First-principles data

PBEsol gives CaLa2HfO6 [R3] an elastic Debye temperature of 395.0 K.

HSE06+D3(BJ) gives S7 Sn3 Te1 Ti1 [P3m1] a calculated band gap of 0.00 eV.